Computed values

Rh [#225], Ti solute substituting for Rh at the edge dislocation with Burgers vector 1/2⟨110⟩, Burgers vector 1/2⟨110⟩, line along ⟨112⟩, glide plane (111), one defect per 9.3 Å of line | PBEsol | shortest interatomic distance to Ti in the bulk crystal: 2.66 Å | Löwdin atomic charge on Ti (bulk): 0.39 e
Si [Fd-3m], interstitial Ti at the Lomer edge dislocation, Burgers vector 1/2⟨110⟩, line along ⟨110⟩, glide plane (001), core structure: 5/7 ring, one defect per 15.4 Å of line | r2SCAN (remark: the crystal between the cell's cores is strongly sheared) | shortest interatomic distance to Ti at the core in charge state +1: 2.48 Å | net atomic charge of Ti at the dislocation core from Löwdin population analysis, charge state +1: 0.64 e | m_Hirshfeld(Ti) at the dislocation core, q = +1: 0.62 μ_B | core-centre distance of the minimum-energy site, charge +1: 4.4 Å | percentage excess in Voronoi volume, in the pristine core, at its preferred site in charge state +1: 4.6 %